## aqueous [Ru(H2PO4)3(H2O)3], octahedral, doublet, ligand bound by 3 phosphoryl O, protonated at phosphoryl O ×6; ligand, in any protonation state: phosphate
ωB97M-V/SMD//B3LYP-D4 with no outer waters results
HOMO energy: -9.322 eV
ε$_{LUMO}$ (orbital may be diffuse): -0.970 eV
implicit solvation energy: -275.6 kJ mol⁻¹
magnitude of the dipole moment: 22.06 D

## [Au(C$_2$H$_7$NO)(OH)] in water, linear, singlet, ligand bound by 1 amine N, protonated at alcohol O; ligand, in any protonation state: ethanolamine
ωB97M-V/SMD//B3LYP-D4 with no outer waters results
HOMO energy: -9.423 eV
ε$_{LUMO}$ (orbital may be diffuse): 1.051 eV
implicit solvation energy: -97.9 kJ mol⁻¹
magnitude of the dipole moment: 9.44 D

## [TiCl(OH)$_3$(H$_2$O)$_2$]⁻ anion in water, distorted octahedral, S = 1/2
ωB97M-V/SMD//B3LYP-D4 with no outer waters results
HOMO energy: -7.220 eV
ε$_{LUMO}$ (orbital may be diffuse): 0.662 eV
implicit solvation energy: -309.8 kJ mol⁻¹
dipole moment μ about the centre of mass: 6.07 D

## aqueous [Sb(H2PO4)2(OH)(H2O)], seesaw, singlet, ligand bound by 2 phosphoryl O, protonated at phosphoryl O ×4; ligand, in any protonation state: phosphate
ωB97M-V/SMD//B3LYP-D4 with no outer waters results
HOMO energy: -10.649 eV
ε$_{LUMO}$ (orbital may be diffuse): 0.463 eV
implicit solvation energy: -273.3 kJ mol⁻¹
magnitude of the dipole moment: 25.66 D

## aqueous [Ge(H2PO4)(H2O)3]⁺, seesaw, singlet, ligand bound by 1 phosphoryl O, protonated at phosphoryl O ×2; ligand, in any protonation state: phosphate
ωB97M-V/SMD//B3LYP-D4 with no outer waters results
HOMO energy: -10.488 eV
ε$_{LUMO}$ (orbital may be diffuse): 0.689 eV
implicit solvation energy: -354.3 kJ mol⁻¹
dipole moment μ about the centre of mass: 11.08 D

## [ReO$_3$(C$_2$HO$_4$)(H$_2$O)$_2$] in water, distorted octahedral, singlet, ligand bound by 1 carboxyl O, protonated at carboxyl O; ligand, in any protonation state: oxalate
ωB97M-V/SMD//B3LYP-D4 with no outer waters results
HOMO energy: -10.739 eV
ε$_{LUMO}$ (orbital may be diffuse): -0.770 eV
implicit solvation energy: -138.2 kJ mol⁻¹
magnitude of the dipole moment: 11.05 D

## aqueous [Co(C2HO4)(H2O)5]²⁺, octahedral, singlet, ligand bound by 1 carboxyl O, protonated at carboxyl O; ligand, in any protonation state: oxalate
ωB97M-V/SMD//B3LYP-D4 with no outer waters results
HOMO energy: -11.112 eV
ε$_{LUMO}$ (orbital may be diffuse): -1.263 eV
implicit solvation energy: -1028.3 kJ mol⁻¹
dipole moment μ about the centre of mass: 21.99 D

## aqueous-phase [Sn(C$_2$H$_8$N$_2$)(OH)]+, distorted trigonal pyramidal, singlet, ligand bound by 2 amine N; ligand, in any protonation state: ethylenediamine
ωB97M-V/SMD//B3LYP-D4 with no outer waters results
HOMO energy: -9.200 eV
ε$_{LUMO}$ (orbital may be diffuse): 0.740 eV
implicit solvation energy: -280.2 kJ mol⁻¹
dipole moment μ about the centre of mass: 6.21 D

## aqueous [In(C6H4O2)3]³⁻, distorted octahedral, singlet, ligand bound by 6 phenolic O; ligand, in any protonation state: catecholate
ωB97M-V/SMD//B3LYP-D4 with no outer waters results
HOMO energy: -6.955 eV
ε$_{LUMO}$ (orbital may be diffuse): 0.750 eV
implicit solvation energy: -1392.1 kJ mol⁻¹
dipole moment μ about the centre of mass: 0.04 D

## [NiF$_4$(H$_2$O)$_2$]⁻ anion in water, spin-1/2 octahedral complex
ωB97M-V/SMD//B3LYP-D4 with no outer waters results
HOMO energy: -10.985 eV
ε$_{LUMO}$ (orbital may be diffuse): -1.691 eV
implicit solvation energy: -337.0 kJ mol⁻¹
dipole moment μ about the centre of mass: 4.39 D

## [Pt(C$_2$O$_4$)(OH)$_2$(H$_2$O)$_2$] in water, octahedral, singlet, ligand bound by 2 carboxyl O; ligand, in any protonation state: oxalate
ωB97M-V/SMD//B3LYP-D4 with no outer waters results
HOMO energy: -10.383 eV
ε$_{LUMO}$ (orbital may be diffuse): -0.396 eV
implicit solvation energy: -213.5 kJ mol⁻¹
magnitude of the dipole moment: 19.58 D

## [Ce(C$_2$H$_3$O$_3$)(H$_2$O)$_7$]²⁺ in aqueous solution, dodecahedral, doublet, ligand bound by 1 carboxyl O, protonated at alcohol O; ligand, in any protonation state: glycolate
ωB97M-V/SMD//B3LYP-D4 with no outer waters results
HOMO energy: -9.179 eV
ε$_{LUMO}$ (orbital may be diffuse): 0.238 eV
implicit solvation energy: -1020.6 kJ mol⁻¹
dipole moment μ about the centre of mass: 24.91 D

## [Sn(H$_3$SiO$_4$)$_2$(H$_2$O)$_2$] in water, seesaw, singlet, ligand bound by 2 O, protonated at O ×6; ligand, in any protonation state: silicate
ωB97M-V/SMD//B3LYP-D4 with no outer waters results
HOMO energy: -9.533 eV
ε$_{LUMO}$ (orbital may be diffuse): 0.609 eV
implicit solvation energy: -206.3 kJ mol⁻¹
magnitude of the dipole moment: 16.74 D